DFT results

Cs2GeCl6 (space group Fm-3m), S on the Cl site / DFT-HSE06 (remark: further charges may be stable) / transition level ε(+3/+1) measured from the VBM: 1.05 eV / transition level ε(+3/+1) measured down from the CBM: 2.42 eV / transition level ε(+1/0) measured from the VBM: 2.11 eV / transition level ε(+1/0) measured down from the CBM: 1.36 eV / transition level ε(0/−1) measured from the VBM: 2.69 eV / transition level ε(0/−1) measured down from the CBM: 0.77 eV
GaInZnO4 (space group R3m), Au on the Zn site / DD-RSH-CAM (remark: further charges may be stable) / transition level ε(+2/+1) measured from the VBM: 1.44 eV / transition level ε(+2/+1) measured down from the CBM: 3.03 eV / transition level ε(+1/0) measured from the VBM: 2.68 eV / transition level ε(+1/0) measured down from the CBM: 1.79 eV / transition level ε(0/−1) measured from the VBM: 3.46 eV / transition level ε(0/−1) measured down from the CBM: 1.01 eV
SiSe2 (space group I-42d), P on the Si site / r2SCAN+rVV10 with HSE06 band edges (remark: further charges may be stable) / transition level ε(+1/0) measured from the VBM: 1.71 eV / transition level ε(+1/0) measured down from the CBM: 1.56 eV / transition level ε(0/−1) measured from the VBM: 1.85 eV / transition level ε(0/−1) measured down from the CBM: 1.42 eV / transition level ε(−1/−3) measured from the VBM: 3.23 eV / transition level ε(−1/−3) measured down from the CBM: 0.05 eV
sapphire (Al2O3), Cl-Mg pair (Cl_O–Mg_Al) / PBE0 (remark: Cl_O–Mg_Al(-2) has rearranged away from the named sites; the host may rearrange around Cl_O–Mg_Al(-2); at or just beyond a band edge in HSE06) / transition level ε(0/−2) measured from the VBM: 8.61 eV / transition level ε(0/−2) measured down from the CBM: 0.25 eV
Ga2AlN3 (space group Imm2), interstitial H / DD-RSH-CAM / transition level ε(+1/−1) measured from the VBM: 3.32 eV / transition level ε(+1/−1) measured down from the CBM: 1.01 eV
Bi4P6Se18 (space group P-1), I on the Se site, site 2i at 0.39 0.83 0.93, in the growth that favours it most / r2SCAN+rVV10 with HSE06 band edges (remark: further charges may be stable) / defect formation energy of the +1 charge state for EF at the valence band edge: 0.25 eV / defect formation energy of the -1 charge state for EF at the valence band edge: 3.05 eV
La4SiO8 (space group Pnma), Nd on the La site, site 4c at 0.01 0.25 0.01, in the growth that favours it most / r2SCAN with HSE06 band edges (remark: further charges may be stable) / defect formation energy of the 0 charge state for EF at the valence band edge: 0.00 eV / defect formation energy of the -1 charge state for EF at the valence band edge: 5.07 eV / defect formation energy of the -2 charge state for EF at the valence band edge: 10.57 eV
Cs3(B12H12)Br (space group R-3m), (11-20) surface, ending in half a plane of Cs over 2 H, from the bulk band edges / DFT-r2SCAN / E_vac − E_VBM: 5.49 eV
YMgTl (space group P-62m), (11-21) surface, ending in half a plane of MgTl over 2 Tl / DFT-r2SCAN / WF: 4.01 eV
h-BN, As interstitial defect / DD-RSH-CAM (remark: further charges may be stable) / ZPL position for electron capture by a center of charge +1: 3.77 eV / relaxation energy for electron capture in charge state +1: 0.62 eV / emission peak energy for radiative electron capture in charge state +1: 3.15 eV / full width at half maximum of the emission band at 300 K for electron capture at charge +1: 0.58 eV
(103)-oriented Al3Ni2Mn surface (space group P4/mmm), terminated by Al3Ni2Mn over Al3Ni2Mn / DFT-r2SCAN / WF: 4.73 eV
Ga4CdAs4S (space group R3m), Mg on the Ga site, site 3a at 0 0 0.6 / DFT-HSE06 / transition level ε(0/−1) measured from the VBM: 0.04 eV / transition level ε(0/−1) measured down from the CBM: 1.20 eV
Ga2Na2GeO6 (space group C2/m), missing Ge atom / r2SCAN with HSE06 band edges (remark: further charges may be stable) / transition level ε(+1/0) measured from the VBM: 1.41 eV / transition level ε(+1/0) measured down from the CBM: 3.74 eV / transition level ε(−3/−4) measured from the VBM: 4.04 eV / transition level ε(−3/−4) measured down from the CBM: 1.11 eV
La2Si2O7 (space group P1), Si interstitial / DFT-HSE06 (remark: further charges may be stable) / transition level ε(+4/+2) measured from the VBM: 3.45 eV / transition level ε(+4/+2) measured down from the CBM: 2.71 eV / transition level ε(+2/+1) measured from the VBM: 4.67 eV / transition level ε(+2/+1) measured down from the CBM: 1.49 eV / transition level ε(+1/0) measured from the VBM: 4.72 eV / transition level ε(+1/0) measured down from the CBM: 1.44 eV
BeCu2SiSe4 (space group I-42m), P on the Si site / r2SCAN with HSE06 band edges / ZPL for capture of a valence-band hole (initial charge state -1): 0.97 eV / lattice reorganization energy λ (h⁺ capture, initial q = -1): 0.22 eV / mean phonon energy Eph for capture of a hole by the -1 charge state: 27 meV / HR factor S, lower limit (h⁺ capture, charge state -1): 7.9 / classical nonradiative hole-trapping barrier (defect charge -1 before capture): 0.66 eV / emission peak energy for radiative hole capture in charge state -1: 0.76 eV
(001)-oriented orthorhombic CuS surface (space group Cmcm), terminated by CuS over Cu and, on the other side, terminated by Cu over S / DFT-r2SCAN / mean surface excess energy per unit area: 0.46 J/m² / average isotropic surface stress (positive = tensile): -0.3 N/m